According to r2SCAN+rVV10, AgF<sub>4</sub>Li (Cmc2<sub>1</sub>) has a density of 4.45 g/cm³, an energy above competing phases of 51 meV/atom and a cohesive energy of 3.23 eV/atom.